Computed values

PBEsol gives calcite CaCO3 (under 2.5 GPa pressure) a lowest optical phonon at the zone centre (negative if imaginary) of 81.34 cm⁻¹.